Compound, Space group, Method, Hyperbolic spectral bandwidth Δ(ħω) [eV], Absorptive part ε_2 of the interband dielectric function averaged from 800 to 2500 nm
Mg2Ir3Sn, Cmmm, r²SCAN, 0.00, 19
Ni2Cu3Zn2, P-1, r²SCAN, 0.00, 23
In₆LaPt, #123, r²SCAN, 0.00, 40
Ag₅Mg₂Pd, #55, r²SCAN, 0.00, 21
SrRhCuSb2, P4/nmm, r²SCAN, 0.00, 32
CuGaMgRu, #47, r²SCAN, 0.00, 25
CaCu2, C2/m, r²SCAN, 0.00, 30
Co₅V, #65, r²SCAN, 0.00, 48
Mg₈Rh₄Sr, #139, r²SCAN, 0.00, 29
Mg₂Pd₃Y₂, #12, r²SCAN, 0.00, 40
La₂Pd₄SnZn₃, #115, r²SCAN, 0.00, 40
CoGa₂LaRu, #119, r²SCAN, 0.00, 42
Pt₂SbTe₃, #164, r²SCAN+rVV10, 0.00, 44
Ba₂CuGa₄Pd₃, #115, r²SCAN, 0.00, 39
AlBa₂Cu, #38, r²SCAN, 0.00, 22
Ca3Cu4Si2, C2/m, r²SCAN, 0.00, 31
Mg₂Pt₉Zn, #123, r²SCAN, 0.00, 36
Mg3In2Ga2, C2/m, r²SCAN, 0.00, 92
LaNiZn, #189, r²SCAN, 0.00, 45
CoGa2Al6, P-62m, r²SCAN, 0.00, 30
BNdNi₄, #191, r²SCAN, 0.00, 45
Au₃Ca₂Ga₆, #189, r²SCAN, 0.00, 51
As₂Cu₂Mg, #139, r²SCAN, 0.00, 37
As₃LaRh₄, #123, r²SCAN, 0.00, 38